Simulation summary

* Cd$_2$Cs$_2$SPo$_2$ (C2/m, no. 12), (0 1 0) surface plane, thickness t = 7.1 Å: r²SCAN γ$_{surf}$ 0.3 J/m²
* Mo$_8$Ta (I4/mmm, no. 139), (1 0 0) surface plane, thickness t = 9.4 Å: r2SCAN+SOC γ$_{surf}$ 3.6 J/m²
* BiInMg$_2$ (Pmmn, no. 59), (1 0 0) surface plane, thickness t = 10.6 Å: PET-OMAD-S (machine-learned potential) (remark: doubtful: the cells may differ in a second way, such as a distortion that only some of them made, so their differences needn't come from the stated change) γ$_{surf}$ 0.4 J/m²
* Al$_3$Co (P6$_3$/mmc, no. 194), (0001) surface plane, thickness t = 15.0 Å: MEAM (force field) γ$_{surf}$ 1.4 J/m²
* V2MoCr (P4/mmm, #123), (110)-oriented surface, 8.4 Å thick: GGA-PBEsol γ$_{surf}$ 3.0 J/m²
* AuNi (P4/nmm, no. 129), (1 0 1) surface plane, thickness t = 10.4 Å: EAM (force field) γ$_{surf}$ 1.3 J/m²
* TiSi (Cmmm, no. 65), (0 1 0) surface plane, thickness t = 10.3 Å: PET-OMat-S (machine-learned potential) γ$_{surf}$ 1.0 J/m²
* Au8Ag3Ga2 (Cmmm), (110) surface, 20.9 Å film: GGA-PBEsol γ$_{surf}$ 0.9 J/m²
* MgSrBa$_2$ (P4mm, no. 99), (1 1 0) surface plane, thickness t = 12.0 Å: r2SCAN+SOC (remark: doubtful: it includes the strain energy of another functional's geometry) γ$_{surf}$ 0.4 J/m²
* GaIn$_3$N$_4$ (R$\bar{3}$m, no. 166), (11$\bar{2}$0) surface plane, thickness t = 4.8 Å: GGA-PBEsol γ$_{surf}$ 1.8 J/m²
* Sr2AlBiO6 (I4/m), (100) surface, 8.3 Å film: r²SCAN γ$_{surf}$ 1.3 J/m²
* Ga$_2$CuPtCa (I$\bar{4}$m2, no. 119), (1 0 0) surface plane, thickness t = 4.1 Å: vdW-DF-cx (remark: doubtful: it includes the strain energy of another functional's geometry) γ$_{surf}$ 1.2 J/m²
* Zn$_2$SrP$_2$ (P$\bar{3}$m1, no. 164), (11$\bar{2}$0) surface plane, thickness t = 6.1 Å: HSE06 γ$_{surf}$ 0.7 J/m²
* Zn$_2$Pt$_2$Ba (I4/mmm, no. 139), (1 0 0) surface plane, thickness t = 10.8 Å: r2SCAN+SOC γ$_{surf}$ 1.0 J/m²
* Ag$_8$Y (I4/mmm, no. 139), (1 1 0) surface plane, thickness t = 12.4 Å: rev-vdW-DF2 (remark: doubtful: it includes the strain energy of another functional's geometry) γ$_{surf}$ 1.0 J/m²
* AuMgSr (Pnma, no. 62), (0 0 1) surface plane, thickness t = 13.4 Å: GGA-PBEsol γ$_{surf}$ 0.7 J/m²
* InYSe$_3$ (P2$_1$/m, no. 11), (1 0 0) surface plane, thickness t = 13.9 Å: PET-OMat-S (machine-learned potential) γ$_{surf}$ 0.1 J/m²
* NiPt$_2$CoFe$_6$ (P4mm, no. 99), (1 1 0) surface plane, thickness t = 7.7 Å: r2SCAN+rVV10 (remark: doubtful: it includes the strain energy of another functional's geometry) γ$_{surf}$ 2.7 J/m²
* CuPt$_4$Nb$_5$ (P4/mmm, no. 123), (1 1 0) surface plane, thickness t = 5.9 Å: SevenNet-0 (machine-learned potential) γ$_{surf}$ 1.7 J/m²
* GaInNAs (R3m, no. 160), (11$\bar{2}$0) surface plane, thickness t = 7.4 Å: GGA-PBEsol γ$_{surf}$ 0.3 J/m²
* Ti (P6/mmm), (10-11) surface, 20.5 Å film: GGA-PBEsol γ$_{surf}$ 2.2 J/m²; vs observed: Ti (P63/mmc): mean surface energy = 1.7 J/m²
* Al$_3$CuRu (I4mm, no. 107), (1 1 0) surface plane, thickness t = 6.6 Å: LDA (remark: doubtful: it includes the strain energy of another functional's geometry) γ$_{surf}$ 1.7 J/m²
* In$_2$SrP$_2$ (R$\bar{3}$m, no. 166), (11$\bar{2}$0) surface plane, thickness t = 4.1 Å: WC (remark: doubtful: it includes the strain energy of another functional's geometry) γ$_{surf}$ 0.7 J/m²
* Mn$_4$NbP$_2$ (P4$_2$/mnm, no. 136), (1 0 0) surface plane, thickness t = 10.0 Å: r²SCAN (remark: doubtful) γ$_{surf}$ 0.5 J/m²
* HgCd$_2$S$_3$ (Cmc2$_1$, no. 36), (0 1 0) surface plane, thickness t = 7.2 Å: HSE06 γ$_{surf}$ 0.3 J/m²
* RhHfSi (Pnma, no. 62), (1 0 0) surface plane, thickness t = 12.9 Å: SevenNet-l3i5 (machine-learned potential) γ$_{surf}$ 2.1 J/m²
* Sn$_2$Pb$_3$Se$_5$ (R$\bar{3}$m, no. 166), (11$\bar{2}$0) surface plane, thickness t = 8.5 Å: SCAN (remark: doubtful: it includes the strain energy of another functional's geometry) γ$_{surf}$ 0.3 J/m²
* SnPd$_7$P$_2$ (Fmmm, no. 69), (1 1 0) surface plane, thickness t = 4.0 Å: r2SCAN+D3(BJ) (remark: doubtful: it includes the strain energy of another functional's geometry) γ$_{surf}$ 1.5 J/m²
* Ru$_2$Mo (P6$_3$/mmc, no. 194), (0001) surface plane, thickness t = 19.6 Å: MACE-MPA-0 (machine-learned potential) γ$_{surf}$ 2.1 J/m²
* SnSc$_2$N (P6$_3$/mmc, no. 194), (11$\bar{2}$0) surface plane, thickness t = 4.9 Å: r²SCAN γ$_{surf}$ 1.5 J/m²
* PtV$_3$N (C2/m, no. 12), (1 1 0) surface plane, thickness t = 10.6 Å: BEEF-vdW (remark: doubtful: it includes the strain energy of another functional's geometry) γ$_{surf}$ 2.6 J/m²
* Rh$_3$FeSc$_4$ (I4/mmm, no. 139), (1 0 0) surface plane, thickness t = 4.5 Å: GGA-PBEsol γ$_{surf}$ 1.8 J/m²